Simulation summary

WC gives Pd3PtSc2 in R-3m (on the lattice of Sc2Co3Pt) a density of states within about 0.2 eV of the Fermi energy of 0.651 states/eV per atom.
r²SCAN+D4 predicts that ordered ZnS0.5Se0.5 in I-42d (-1% biaxial strain in the (110) plane) has a V/N of 21 Å³ per atom.
MGGAC gives LaAlF6 in R-3 (remark: doubtful) a m_h* (harmonic average over directions) of 7.158 m_e.
DFT-r2SCAN gives ZrTiN2 in Pmmn a lattice constant a of 3.122 angstrom, a unit-cell parameter b of 4.444 angstrom, a c-axis length of 6.250 angstrom, a density of 6.400 g/cm^3 and a mean nearest-neighbour (NN) spacing of 2.166 angstrom.